Simulation summary

ScOI (scandium oxyiodide) in Pmmn by DFT-r2SCAN => r2SCAN electronic dielectric constant 4.58
PbTa2V2O11 in Cm by DFT-r2SCAN => r2SCAN electronic dielectric constant 4.56
Cs2ZrI6 (cesium hexaiodozirconate) in Fm-3m by DFT-r2SCAN => r2SCAN electronic dielectric constant 4.22
SbOCl (antimony chloride oxide) in Pnma by DFT-r2SCAN => r2SCAN electronic dielectric constant 3.72
CsBrClF in Cm by DFT-r2SCAN => r2SCAN electronic dielectric constant 2.77
Sr2NI in R-3m by DFT-r2SCAN => r2SCAN electronic dielectric constant 5.04
KBa3SnSb in Pmc21 by DFT-r2SCAN => r2SCAN electronic dielectric constant 10.79
RhAsTe in P213 by DFT-r2SCAN => r2SCAN electronic dielectric constant 21.76